adsorbate-free Cu(111), surface Cu atom (bonded to 9 Cu, and to S of the adsorbate; 0.1 Å above the adsorbate-free surface's top heavy atom; one of 3 alike) beside reacted COS (split into CO (on Cu) and S (on Cu)), surface coverage 1.14 nm⁻² by RPBE ΔSCF on r2SCAN+rVV10 geometries (remark: its lab check passed, but had no case like this; other products may be lower) => core-level Cu 2p3/2 binding energy (from the Fermi level, calibrated to one measured line) 932.74 eV, core-level Cu 2p3/2 binding-energy shift (relative to the substrate's own line) -0.07 eV